Calculated properties

trigonal MgZn₃Se₂Te₂ [P3m1] (-3.6% biaxial strain in the (0001) plane) was studied in HSE06, where its strain component in the direction normal to (0001) equals 2.183 %.

Within r²SCAN+D3(BJ), trigonal Hf₃PtSe₈ [P3̄m1] (-1.6% biaxial strain in the (0001) plane) is found to have a strain component in the direction normal to (0001) of 0.991 %.

Within r2SCAN, rhombohedral InGaAl₂N₄ [R3m] (-2.4% biaxial strain in the (0001) plane) is found to have a strain component in the direction normal to (0001) of 1.055 %.

Within r2SCAN, LaAl2Si2 [P-3m1] (+2% biaxial strain in the (0001) plane) is found to have a strain component in the direction normal to (0001) of -1.534 %.

Within HSE06+D3, HfW2O8 [P-3m1] (+0.8% biaxial strain in the (0001) plane) is found to have a strain component in the direction normal to (0001) of -1.531 %.

Within r²SCAN+rVV10, trigonal NbMo₂Se₂Te₄ [P3m1] (-4.5% biaxial strain in the (0001) plane) is found to have a strain component in the direction normal to (0001) of 1.933 %.

Within r²SCAN+D3(BJ), trigonal Ga₅Al₃TeSe₇ [P3m1] (-0.75% biaxial strain in the (0001) plane) is found to have a strain component in the direction normal to (0001) of 0.397 %.

hexagonal NaGeSb [P6₃mc] (+2% biaxial strain in the (0001) plane) was studied in r2SCAN, where its strain component in the direction normal to (0001) equals -1.543 %.

Within rev-vdW-DF2, rhombohedral PtS₂ [R3̄m] (-1.2% biaxial strain in the (0001) plane) is found to have a strain component in the direction normal to (0001) of 1.866 %.

wurtzite CdS [P63mc] (+1.5% biaxial strain in the (0001) plane) was studied in r2SCAN, where its strain component in the direction normal to (0001) equals -1.459 %.

Within r2SCAN, NaLuS2 [R-3m] (-3% biaxial strain in the (0001) plane) is found to have a strain component in the direction normal to (0001) of 1.908 %.

Within r2SCAN, trigonal Ga₃P₂As [P3m1] (+3% biaxial strain in the (0001) plane) is found to have a strain component in the direction normal to (0001) of -1.167 %.

Within r2SCAN, rhombohedral MgTe [R3m] (+1% biaxial strain in the (0001) plane) is found to have a strain component in the direction normal to (0001) of -0.801 %.

Within HSE06+D3, hexagonal NiO₂ [P6₃mc] (-1.5% biaxial strain in the (0001) plane) is found to have a strain component in the direction normal to (0001) of 1.203 %.

rhombohedral Mg₃Ga₂O₆ [R3m] (-0.8% biaxial strain in the (0001) plane) was studied in r2SCAN, where its strain component in the direction normal to (0001) equals 0.602 %.

Li7TaO6 [R3] (+1.2% biaxial strain in the (0001) plane) was studied in r2SCAN, where its strain component in the direction normal to (0001) equals -0.812 %.